Simulation summary

r²SCAN+rVV10 predicts that Zr-doped anatase TiO2 (1 Zr replacing Ti per 8 f.u.) (epitaxial (101) film, 0% in-plane biaxial strain, P-42m symmetry) (remark: not checked against measurements) has an E(strained) − E(stress-free) of 0.0 meV per formula unit and an average biaxial stress (+ tensile, − compressive) of 0.0 GPa.
ωB97M-V/SMD//B3LYP-D4 predicts that the aqueous cleavage of the Si-N bond of Si(OSi(OH)3)(OH)2-NHSiH3 (a cluster model of nitride with silica on it) by H3PO4 (3 additional explicit water molecules, 1 M etchant, associative mechanism) (remark: this method missed its lab check; ωB97M-V's Si-N barriers are far below those from measured etch rates) has a Gibbs free energy barrier at 25 °C (largest rise from the reactants or any preceding minimum) of 30.5 kJ/mol, a log10 of the pseudo-first-order Eyring rate constant per bond in s⁻¹ at 25 °C and 1 mol/L etchant of 7.5 and a base-10 logarithm of the second-order rate constant per bond in L/(mol·s) from the Eyring equation at 25 °C and infinite dilution of 7.5.
r²SCAN+rVV10//rev-vdW-DF2 gives the reaction cyclo[CCHCH(O)CH2CH2CH]* + O* → cyclo[CCCH2CH2CH(O)CH]* + OH* on Ru(0001) (remark: not checked against measurements) a reaction energy E_rxn, non-interacting separate adsorbates of 0.51 eV.
HSE06 on r²SCAN geometries gives a Zn atom (bonded to 4 O; to 5 O without the defect; 3.45 Å from the defect) at an O vacancy (charge +2; the missing O was bonded to 1 In, 1 Ga and 1 Zn; nearest metals Zn at 2.3 Å, Zn at 2.8 Å, Ga at 3.0 Å, Ga at 3.0 Å and In at 3.2 Å) in a-InGaZnO4 (cooling rate 3 K/ps) (remark: such values missed their lab check; a learned potential made the glass) a ⁶⁷Zn quadrupole coupling C_Q (eQV_zz/h) of 18.5 MHz.